DFT results

Crystal  Functional  Remark  log10 of the per-collision reaction probability at 100 °C in the high-pressure limit  log10 of the per-collision reaction probability at 200 °C in the high-pressure limit  log10 of the per-collision reaction probability at 300 °C in the high-pressure limit  log10 of the per-collision reaction probability at 400 °C in the high-pressure limit
the gas-phase protolysis MoCl4 + N2H4 → Mo(NH2NH)Cl3 + HCl  transition-state theory with Eckart tunneling on ωB97M-V//ωB97X-D3(BJ)  this method missed its lab check on rates; overstated, as the saddle lies below the reactants  -1.6  -2.3  -2.7  -2.9